- Br$_6$CsNaPu in P$\bar{3}$1c: r2SCAN+rVV10 μ_0M_s 0.13 T
- F$_6$Rb$_2$Se in P$\bar{3}$m1: r2SCAN+SOC valence-band spin splitting Δ$_v$ 0.00 meV, valence-band spin-splitting strength α$_v$ 0.00 eV Å, magnitude of the conduction-band spin splitting 0.00 meV, CB spin-splitting coefficient α 0.00 eV Å
- As$_4$SiSr$_3$ in Pnma: r2SCAN+rVV10 E(VB) − E(VB−1) 0.00 eV
- AgAlY$_2$ in Pmma: r²SCAN L* (CIELAB colour) 78, CIELAB a* -1, b* coordinate in CIELAB colour space 4, CIE 1976 a,b chroma 4
- BaMg$_2$O$_7$Si$_2$ in C2/c: r²SCAN m$_e$* 0.44 m_0
- Br$_6$InScSr in P$\bar{3}$1c: r2SCAN+SOC valence-band spin splitting Δ$_v$ 0.00 meV, valence-band spin-splitting strength α$_v$ 0.00 eV Å, magnitude of the conduction-band spin splitting 0.00 meV, CB spin-splitting coefficient α 0.00 eV Å
- CaPtP in I41md: r²SCAN density of states at the Fermi level with spin-orbit coupling 0.37 per eV per atom, binding energy per atom relative to free atoms (SOC included) 4.79 eV atom⁻¹
- HfMoO$_6$Pa in P$\bar{3}$1c: r2SCAN+U distance to the convex hull 165 meV/atom, calculated density 8.46 g/cm3, E$_{form}$ (SOC) -3.218 eV atom⁻¹